Calculated properties

Ba₂HfO₄(001) surface (I4/mmm), 13.3 Å film
functional: revTPSS
electron affinity: 0.7 eV

SnGe₂(110) surface (Imma), 4.0 Å film, hydrogen-capped
functional: vdW-DF3-opt2
electron affinity: 3.1 eV

LiTlSe₂(110) surface (I-42d), 4.2 Å film
functional: sX-LDA
electron affinity: 4.4 eV

GaAlPSb(010) surface (Cm), 4.1 Å film
functional: HISS
electron affinity: 3.5 eV

In₅P₄Sb, (010) slab, about 11 Å thick ({110} on the underlying cubic axes), with As for the outermost P
functional: HSEsol
electron affinity: 4.0 eV

Pt₂S₃Se, S-site Te (site 1 of 3) in a sheet, 5.56% Te
functional: DFT-PBEsol
remark: doubtful
electron affinity: 4.4 eV

RhAsS (Pca21), (010) surface, 11.5 Å film
functional: DFT-HSE06
electron affinity: 4.5 eV

Pb4Se3Te (P21/m), (001) surface, 10.1 Å film
functional: DFT-PBEsol
electron affinity: 3.9 eV